{"formula": "Te", "sg": "P3_121, #152", "case": "Be_Te defect, 11.1% Be", "xc": "HSE06", "computed widest gap near the Fermi level [eV]": 0.560, "computed gap between filled and empty levels [eV]": 0.560, "expt.": "undoped Te (P3121): band gap 0.34 eV (300 K)"}